Calculations on Rb2Li2CaZnSe4 (space group C222) with r²SCAN+D3(BJ)-ATM yield an average volume per atom of 27.0 A^3/atom.